First-principles data

When the S-Sc pair (S(N)–Sc(Al)) in wurtzite aluminum nitride (charge 0, spin 1/2, about Cs symmetry, nucleus: N with 4 Al at 1.87 to 1.91 Å, 5.34 Å from the atom with the most spin) is calculated with DD-PBE0 on HSE06 geometries, the ¹⁴N nuclear quadrupole coupling constant is 0.36 MHz and the local spin population from Voronoi analysis is 0.004 electrons.